Ge3LaNi [I4mm]; r2SCAN; germanium 4s occupation number per atom 1.4; E_F-referenced center of mass of the occupied Ge 4s partial DOS -8.69 eV; germanium 4p occupation number per atom 2.7; E_F-referenced center of mass of the occupied Ge 4p partial DOS -3.58 eV